First-principles data

* YAg$_5$Ba$_2$Se$_5$S (space group No. 8): DFT (PBEsol) electron effective mass 0.48 m_0
* ZrHfSi (space group No. 129): N12 elastic constant C$_{33}$ 329.4 GPa, elastic constant C$_{44}$ 88.28 GPa, ν$_H$ 0.281